According to HSE06, the (110) surface of Hf2NiAg3 (P4mm) (9.7 Å film) (remark: doubtful: it includes the strain energy of another functional's geometry) has a surface energy per unit area of 1.48 J/m2.
According to LDA, neutral V_{Al} (site 1 of 2) in Co4GaAl3 (Pmmm) (32-atom cell) has a N(E) within ~0.4 eV of E_F of 0.468 states/eV per atom.
At the r2SCAN+D3(BJ) level, a free-standing 2D crystal of WMoS3Se (C2/m) (2 layers) shows an E_vac − E_CBM of 4.41 eV.
At the r2SCAN level, neutral V_{Ba} in Ba4LaSn3O12 (Im-3m) (40-atom cell) shows a N(E) within ~0.4 eV of E_F of 0.716 states/eV per atom.
According to WC, the (100) surface plane of La3Cu (Pnma) (10.5 Å film) has a N(E) within ~0.2 eV of E_F of 1.368 states/eV per atom.
At the r2SCAN+rVV10 level, a sheet of PtSe2 (R-3m) (3 layers) shows an IP of 5.47 eV.
According to TM, Ag_{Ni} (8-fold site) in Ni3Sb2As2 (P21/c) (1 in 12) (remark: doubtful: it includes the strain energy of another functional's geometry) has a substitutional energy of 1.71 eV.
At the PET-OMAD-S (machine-learned potential) level, CuHg2BS4 (I-4) shows an elastic constant C44 of 36.33 GPa, a Voigt-Reuss-Hill Poisson ratio ν_VRH of 0.354, a longitudinal sound speed in the polycrystalline material of 4.148 km/s, a transverse elastic wave velocity in the polycrystal of 1.970 km/s and a Debye temperature from elastic wave velocities of 248.6 K.
According to PBEsol, the (110) surface plane of half-Heusler HfPtPb (9.1 Å film) has a surface energy per unit area of 1.64 J/m2.
At the HSE06 level, the (010) surface plane of Cs2NH5 (Cm) (8.8 Å film) shows a computed energy band gap of 3.23 eV.
According to r2SCAN, Cd6Te5Se (Cm) has a computed energy band gap of 1.01 eV.
At the AM05 level, Al_{Ge} in LaPtGeSi (P21/m) (1 in 8) shows a N(E) within ~0.4 eV of E_F of 0.381 states/eV per atom.